Simulation summary

crystal, space group, case, theory, result, experimental value
wurtzite AlN, P63mc, +0.5% biaxial strain in the (0001) plane, HSE06@PBE, calculated E_g^dir 5.415 eV, "unstrained AlN (2H, P63mc): band gap 6.2 eV (direct)"
cubic perovskite RbZnF3, Pm-3m, on the lattice of KZnF3, DFT (PBE), calculated band gap 3.99 eV, -